Calculated properties

PtSbTe (space group Pmn2$_{1}$, no. 31); r2SCAN; resistivity ρ at 300 K: 31.2 uOhm cm
CuLa2N2 (space group I4/mmm); r2SCAN; resistivity ρ at 300 K: 22.5 uOhm cm
MgIrZn2 (space group I4/mmm); PBEsol; resistivity ρ at 300 K: 11.8 uOhm cm
Hf2CTe (space group R-3m); r2SCAN; resistivity ρ at 300 K: 37.1 uOhm cm